1. otherwise Cl-covered Si(001)-2×1, reaction Al(CH3)3(g) → Al(CH3)2* + CH3* (dissociative adsorption) at the two atoms of one dimer (bare Si and bare Si), 2.36 nm² cell: HSE06-D3(BJ)//r2SCAN+rVV10 (remark: its k-points omit Γ, so the gap may be too wide) computed band gap of the thin slab before the reaction step (surface states included) 1.56 eV, highest occupied level of the slab relative to the vacuum level before the reaction -6.31 eV, position of the initial slab's lowest empty electronic state relative to E_vac -4.75 eV, computed thin-slab band gap including surface states with the products adsorbed 2.28 eV
2. (101) surface of α-cristobalite SiO2 with a single-silanol density of 4.9 nm⁻², etch step (*O)3GeF + H2O(g) → (*O)2GeF(OH) + *OH (H2O breaking the Ge-O back bond; Ge in place of the reacting Si atom), 1.63 nm² surface cell: HSE06-D3(BJ)//r2SCAN+rVV10 computed initial thin-slab band gap including surface states 7.53 eV, highest occupied level of the slab relative to the vacuum level before reaction -9.20 eV, lowest unoccupied orbital energy of the initial slab on the absolute vacuum scale -1.67 eV, computed electronic gap of the thin slab model at the TS geometry, counting surface states 7.26 eV, computed band gap of the thin slab with adsorbed products, including surface states 7.28 eV